Calculated properties

We ran r2SCAN on 193Ir Mössbauer spectroscopy of Ir3Ge2P2 (P21/c) and found that its mean isomer shift δ with respect to metallic iridium is 0.24 mm/s. We ran r2SCAN on 193Ir Mössbauer spectroscopy of Sc4TaIr5 (P4/mmm) and found that its mean isomer shift δ with respect to metallic iridium is 1.17 mm/s. We ran r2SCAN on 193Ir Mössbauer spectroscopy of SrLa2Ir9 (R-3m) and found that its mean isomer shift δ with respect to metallic iridium is 0.97 mm/s. We ran r2SCAN on the 193Ir Mössbauer spectrum of Ir3Te2Se4 (C2/m) and found that its mean isomer shift δ with respect to metallic iridium is -0.68 mm/s. We ran r2SCAN on 193Ir Mössbauer spectroscopy of W5CrIr6 (Immm) and found that its mean isomer shift δ with respect to metallic iridium is 0.84 mm/s. We ran r2SCAN on 193Ir Mössbauer spectroscopy of V2WIr5 (Pbam) and found that its mean isomer shift δ with respect to metallic iridium is 0.85 mm/s. When 193Ir Mössbauer spectroscopy of Cr2CoIr8 (C2/m) is calculated with r2SCAN, the mean isomer shift δ with respect to metallic iridium is 0.52 mm/s.